Calculated properties

Crystal  Symmetry  System  Method  Remark  Maximum zone-center phonon frequency (no LO-TO splitting) [cm-1]
YNiB2  Amm2  under uniaxial strain of +1.5% in the [100] direction  HSE06  without LO-TO splitting  1032